First-principles data

We ran vdW-DF3-opt2 on CuAg7 (P4/mmm, no. 123) (remark: doubtful: it includes the strain energy of another functional's geometry) and found that its formation energy is 0.03 eV per atom. When Pb3Co2 (P-3m1, no. 164) is calculated with r2SCAN, the formation energy is 0.48 eV per atom. When SnFeSi2 (Cmcm, no. 63) is calculated with vdW-DF-cx (remark: doubtful: it includes the strain energy of another functional's geometry), the formation energy is -0.03 eV per atom. We ran MS1 on SnAgRhHf (F-43m, no. 216) and found that its formation energy is -0.47 eV per atom. When Sr2ZrPd3Sb4 (P-4m2) is calculated with PBEsol, the formation energy is -0.80 eV per atom. When Mg2Co10As3P (C2) is calculated with MACE-MPA-0 (machine-learned potential), the formation energy is -0.17 eV per atom. When Sn3Pb5O8 (Cm) is calculated with mBEEF (remark: doubtful: it includes the strain energy of another functional's geometry), the formation energy is -1.25 eV per atom. We ran PBEsol on InPd2Hf (P4/mmm, no. 123) and found that its formation energy is -0.65 eV per atom. We ran PBEsol on NiPdSn8 (C222) and found that its formation energy is -0.23 eV per atom. We ran PBEsol on RbKMg2BiSb (Amm2) and found that its formation energy is -0.54 eV per atom. We ran r2SCAN on AlHg5Ag4 (P4/mmm, no. 123) and found that its formation energy is 0.11 eV per atom. We ran HSE06 on WTiNb2C4 (P3m1, no. 156) and found that its formation energy is -0.10 eV per atom.